Within PET-OMat-S (machine-learned potential), Sn2As2Te5 in Cm is found to have a volume per atom of 32.2 Å3/atom.
Within DFT (PBEsol), CsClF6 in R-3m (+1% uniaxial strain along [11-20]) (remark: doubtful: two programs disagree under PBEsol) is found to have a volume per atom of 18.4 Å3/atom.
Within r2SCAN+SOC, TaMo6 in R-3m (-1% biaxial strain in the (0001) plane) is found to have a volume per atom of 15.8 Å3/atom.
Within DFT-LDA, RuSi in C2/m is found to have a volume per atom of 14.4 Å3/atom.
NbNi in P21/m was studied in PET-OMat-S (machine-learned potential), where its volume per atom equals 14.4 Å3/atom.
Within r2SCAN+rVV10+SOC, Li7TaO6 in R3 is found to have a volume per atom of 9.1 Å3/atom.
Within DFT (PBEsol), NiTa in P4/nmm is found to have a volume per atom of 14.1 Å3/atom.
Within PET-OMAD-S (machine-learned potential), Hf2Si in I4/mcm ((001) biaxial strain, ε = +1.2%) is found to have a volume per atom of 18.5 Å3/atom.
ScMoB2 in Amm2 was studied in SevenNet-l3i5 (machine-learned potential), where its volume per atom equals 11.5 Å3/atom.
GeInSbSe in P3m1 was studied in SevenNet-l3i5+D3(BJ) (machine-learned potential), where its volume per atom equals 28.4 Å3/atom.
Within PET-OMAD-S (machine-learned potential), BePbS2 in C2/m is found to have a volume per atom of 20.5 Å3/atom.
CuAuTe2 in P3m1 was studied in optB88-vdW, where its volume per atom equals 28.8 Å3/atom.
Hf2CoPdGe2 in P3m1 was studied in DFT (PBEsol), where its volume per atom equals 16.1 Å3/atom.
Mg3Zn4S7 in R3m was studied in DFT (PBEsol), where its volume per atom equals 20.6 Å3/atom.
A15 Mo3Sn in Pm-3n ((001) biaxial strain, ε = -1%) was studied in HISS, where its volume per atom equals 15.9 Å3/atom.
Within DFT-LDA, LaIn2BiTe4 in P2/m (+1.2% biaxial strain in the (001) plane) is found to have a volume per atom of 33.4 Å3/atom.
Cs2Mg4Se3S in Amm2 was studied in r2SCAN meta-GGA, where its volume per atom equals 30.4 Å3/atom.
CuNiO2 in C2/m was studied in PET-OMat-S (machine-learned potential), where its volume per atom equals 9.9 Å3/atom.
InGaPSb in R3m was studied in PET-OMat-S (machine-learned potential), where its volume per atom equals 28.3 Å3/atom.
MoSi2C3 in P63mc was studied in DFT (PBEsol), where its volume per atom equals 11.1 Å3/atom.
LaYAg2 in P4/mmm was studied in optPBE-vdW, where its volume per atom equals 26.1 Å3/atom.
Within r2SCAN meta-GGA, Cs4Rb2OTe2 in C2/m is found to have a volume per atom of 41.2 Å3/atom.
Within SevenNet-0 (machine-learned potential), YAu5 in F-43m is found to have a volume per atom of 20.1 Å3/atom.
Within HSE06 hybrid DFT, Ti5Cr in P4/mmm is found to have a volume per atom of 16.3 Å3/atom.